Simulation summary

When Mg4Zr4Cu3AgIn4 (space group P-43m) is calculated with PET-OMAD-S (machine-learned potential), the energy of formation is -0.14 eV/atom.